First-principles data

formula & space group & theory & remark & result \\
\hline
Hf$_3$TiSn$_8$ & P422 & r2SCAN & doubtful: the cell and its end members may not have kept one structure & formation energy referenced to the I4/mcm phases of HfSn$_2$ and TiSn$_2$ 2.956 meV/atom \\
GaAl$_2$B$_2$N$_5$ & Imm2 & TASK & doubtful & harmonic mean of the directional hole effective masses 0.667 m_e \\